{"formula": "the reaction Ru(cymene)(tmm)* → Ru(cymene)* + tmm* on Ru(0001) precovered with 5.0 O per nm²", "case": "1.59 nm² cell, cymene: p-cymene, tmm: trimethylenemethane", "xc": "harmonic transition-state theory on RPBE//rev-vdW-DF2", "remark": "the path may rise further; any barrier to entering the layer is left out; only an estimate, as no saddle converged; may be too fast, as any rise to the separated fragments isn't counted", "log10(reaction probability per collision from the gas) at 300 °C, site blocking by the layer ignored": -22.9}
{"formula": "amorphous In-Zn oxide (In:Zn = 1:3)", "case": "In atom (bonded to 6 O at 2.08 to 2.34 Å), defect-free, quenched sample 5", "xc": "HSE06 on r²SCAN geometries", "remark": "such values missed their lab check, which had only other elements; a learned potential made the glass", "¹¹⁵In quadrupolar coupling constant C_Q [MHz]": -229}